Computed values

Crystal  Space group  Functional  NN Sc–Ge separation [angstrom]  NN Sc–Sb separation [angstrom]
orthorhombic Sc5Ge2Sb2  Cmce  r2SCAN  2.74  2.92